First-principles data

optB88-vdW on rev-vdW-DF2 geometries run on adsorbate-free NiAl(110), ordered monolayer of the thiol C2H6S (R-SH → RS* + ½ H2, R = ethyl), packing density 3.46 molecules/nm², 2 per supercell (remark: not checked against measurements) finished: reaction energy per molecule relative to the uncoated surface and gas-phase molecules (negative = favorable) = -1.27 eV
PBE0-D3(BJ)/SMD//B3LYP-D4 run on the aqueous cleavage of the In-N bond of InF2(H2O)-NHIn(OH)2(H2O) (a cluster model of InN) by OH⁻, 3 further explicit waters, etchant at 1 mol/L, hydrolysis (remark: this method missed its lab check; includes the metal's uptake of water; the metal may hold too few waters; forms with a further bridge, which can be much lower, were left out) finished: free energy of the pre-reaction complex with respect to the isolated reactants at 25 °C = -60.3 kJ mol⁻¹, relative Gibbs free energy of the In–N cleavage TS at 25 °C (separated reactants = 0) = 3.0 kJ mol⁻¹, Gibbs free energy of the product complex relative to the separated reactants at 25 °C = -64.3 kJ mol⁻¹
ωB97M-V/SMD//B3LYP-D4 run on aq. HO₂⁻ oxidation of Si(GeH₃)(OH)₂-GeH₃ (Si-Ge bond, cluster model for SiGe), 1 M etchant, +4 explicit H2O, multi-step oxidation (remark: this method missed its lab check; ωB97M-V's barriers for Ge and SiGe are far above those from measured etch rates) finished: gas-phase electronic contribution to ΔG‡ at 25 °C = 34.4 kJ mol⁻¹, continuum solvation contribution to the Gibbs energy of activation at 25 °C = -0.7 kJ mol⁻¹, contribution of the zero-point energy change to the free energy of activation at 25 °C = -3.5 kJ mol⁻¹, thermal enthalpy contribution to the Gibbs free energy of activation at 25 °C = -2.5 kJ mol⁻¹, −TΔ‡S (25 °C) = 7.4 kJ mol⁻¹
TASK on r2SCAN geometries run on F-43m SiGe host with nitrogen incorporated at 0.926% of the germanium lattice positions (2.2×10²⁰ cm⁻³), ordered alloy at its undoped r2SCAN lattice constants, regularly spaced neutral dopants with local 3m symmetry, without spin-orbit effects (remark: not checked against measurements; the conduction band edge is ill-defined) finished: doping-induced energy shift of the lowest sublevel of the split minority-spin conduction band minimum = -0.127 eV, minority-spin CB edge spectral weight in the lowest split component = 23 %, doping-induced shift of the second-lowest level of the split conduction band edge (minority spin) = 0.002 eV, spectral weight of the second-lowest-energy component of the split conduction band minimum in the minority-spin channel = 47 %, minority-spin doping-induced shift of the third-lowest split conduction band edge level = 0.108 eV, third-lowest split CB-edge level spectral weight, minority spin = 27 %